Simulation summary

* hexagonal Pd$_{3}$Bi (P6$_{3}$/mmc, no. 194): r²SCAN calculated energy band gap 0.00 eV
* rhombohedral ZrAgB (R3m, no. 160): r²SCAN L* 79, a* value 5, CIELAB b* (+ yellow, − blue) 6, metric chroma C*$_{ab}$ 7
* Nb3ZnC (Cmcm): r²SCAN plasma frequency 3.27 eV, square root of the mean-square Fermi velocity 3.24 ×10⁵ m/s, product of electrical resistivity ρ and carrier mean free path λ 15.6 ×10⁻¹⁶ Ω m², minimum plasma energy ħω_p 2.37 eV, maximum plasma frequency 4.46 eV, ρλ product along the best axis 8.94 ×10⁻¹⁶ Ω m²
* LiAcPd2Ge (I-4m2): r²SCAN calculated band gap with SOC 0.00 eV